When MnSe2O5 (Pbcn) is calculated with r²SCAN+U, the square root of the a-axis mean-square displacement of Mn at 298 K is 0.103 Å, the square root of the b-axis mean-square displacement of Mn at 298 K is 0.092 Å, the u_rms,∥c(Mn, 298 K) is 0.092 Å, the square root of the a-axis mean-square displacement of Se at 298 K is 0.088 Å, the square root of the b-axis mean-square displacement of Se at 298 K is 0.093 Å and the u_rms,∥c(Se, 298 K) is 0.106 Å. We ran r2SCAN meta-GGA on Cu2ZnSiSeS3 (Cm) and found that its bandgap temperature coefficient dE_g/dT at room temperature is -0.38 meV/K, its zero-point renormalization of the band gap is -106 meV, its ΔEg at room temperature relative to the static-lattice gap is -171 meV, its Eg(300 K) − Eg(0 K) is -65 meV and its isotropic average of the electronic dielectric tensor is 7.10. We ran r²SCAN+rVV10 on Ca2 In1 La1 Te4 (P2/m) and found that its Ca-projected mean phonon frequency is 152 cm-1, its La-projected mean phonon frequency is 97 cm-1, its In-projected mean phonon frequency is 70 cm-1 and its Te-projected mean phonon frequency is 87 cm-1. We ran r²SCAN+U on F6 Mg1 Ni1 Pd1 (P42nm) and found that its u_rms,∥c(Mg, 298 K) is 0.077 Å, its rms displacement of Mg perpendicular to c at 298 K is 0.084 Å, its u_rms,∥c(Ni, 298 K) is 0.072 Å, its rms displacement of Ni perpendicular to c at 298 K is 0.079 Å, its u_rms,∥c(Pd, 298 K) is 0.073 Å and its rms displacement of Pd perpendicular to c at 298 K is 0.078 Å. When P2 Rb2 S6 (Immm) is calculated with r²SCAN+rVV10, the upper limit of the phonon spectrum is 693 cm-1, the highest zone-centre LO frequency is 693 cm-1, the phonon band center is 233 cm-1, the Debye temperature from the mean lattice vibrational frequency is 447 K, the max. phononic bandgap width is 103 cm-1 and the zero-point vibrational energy (ZPVE) is 43.3 meV/atom. When Ca1 Cu3 O12 Rh4 (Im-3) is calculated with r2SCAN meta-GGA (remark: has imaginary modes; may be too low, without LO-TO splitting), the upper limit of the phonon spectrum is 680 cm-1. We ran r2SCAN meta-GGA on MnP-type PtGe and found that its square root of the a-axis mean-square displacement of Pt at 298 K is 0.078 Å, its square root of the b-axis mean-square displacement of Pt at 298 K is 0.085 Å, its u_rms,∥c(Pt, 298 K) is 0.073 Å, its square root of the a-axis mean-square displacement of Ge at 298 K is 0.078 Å, its square root of the b-axis mean-square displacement of Ge at 298 K is 0.077 Å and its u_rms,∥c(Ge, 298 K) is 0.074 Å. We ran r2SCAN meta-GGA on Hf1 N2 Sr1 (P4/nmm) (at 600 K) and found that its lattice thermal conductivity κL of an individual 100 nm crystallite along the a axis is 3.0 W m-1 K-1, its κL ∥ b (within one 100 nm grain) is 3.0 W m-1 K-1 and its lattice thermal conductivity along the c axis within a single 100 nm grain is 2.3 W m-1 K-1.